When TiTa₂Si₄Ge₂ in P1 is calculated with DFT-r2SCAN, the average nearest-neighbor distance around Si (CN = 10) is 2.709 Å. We ran DFT-r2SCAN on Fe₂Sc₄Si₃Ge in Cm and found that its average nearest-neighbor distance around Si (CN = 10) is 2.654 Å and its average nearest-neighbor distance around Ge (CN = 10) is 2.679 Å. We ran DFT-r2SCAN on V₃Si₄Ge₂ in C2 and found that its average nearest-neighbor distance around Si (CN = 10) is 2.601 Å and its average nearest-neighbor distance around Ge (CN = 10) is 2.611 Å.